Calculated properties

* InTi4N3 (P63/mmc): r2SCAN formation energy -1.60 eV/atom
* ScSe3 (Cmcm): optB86b-vdW formation energy -1.07 eV/atom
* tetragonal Ca2HgCdSe4 (I-42m): r2SCAN+rVV10 formation energy -1.20 eV/atom
* tetragonal Th5BS4 (I4/m): r2SCAN formation energy -1.74 eV/atom
* Sr4SiAs4 (P-43n): r2SCAN+rVV10 formation energy -1.24 eV/atom
* tetragonal SrMnBiF (P4/nmm): r2SCAN formation energy -1.92 eV/atom
* tetragonal Mn2Co5SiB2 (P4/mbm): r2SCAN formation energy -0.35 eV/atom
* full-Heusler Fe2TiSi: r2SCAN+rVV10 formation energy -0.55 eV/atom
* cubic MnRhBe2 (Fm-3m): r2SCAN formation energy -0.49 eV/atom
* BaUO3 (Pnma): r2SCAN formation energy -3.41 eV/atom; vs observed: BaUO3 (phase not stated): formation enthalpy = -1690 kJ/mol, or -3.5031 eV/atom (298.15 K)
* orthorhombic Sc7Al3 (Immm): PBEsol formation energy -0.31 eV/atom
* trigonal Fe2Co3Ga (P-3m1): PBEsol formation energy -0.16 eV/atom
* Cu2ZnSiSe4 (I-42m): r2SCAN formation energy -0.49 eV/atom
* MgTi3N4 (Cmmm): r2SCAN formation energy -1.75 eV/atom
* tetragonal NbZn2Al (P4/mmm): r2SCAN formation energy -0.33 eV/atom
* Mg4CdSe5 (P3m1): r2SCAN formation energy -1.33 eV/atom
* LaHfSbO6 (P312): HSE06 formation energy -2.80 eV/atom
* hexagonal PtZn2Ga (P63/mmc): r2SCAN formation energy -0.47 eV/atom
* monoclinic Ba2CuTeO6 (C2/m): r2SCAN+U formation energy -2.10 eV/atom
* tetragonal Ag2CuTaTe4 (P-42m): r2SCAN formation energy -0.30 eV/atom
* monoclinic PbY2Te4 (P2/m): HSE06 formation energy -1.31 eV/atom
* hexagonal TiCuSn (P63mc): r2SCAN+rVV10 formation energy -0.27 eV/atom
* cubic NbRu3C (Pm-3m): r2SCAN formation energy -0.05 eV/atom
* tetragonal BaSrZr2O6 (I4mm): HSE06 formation energy -3.39 eV/atom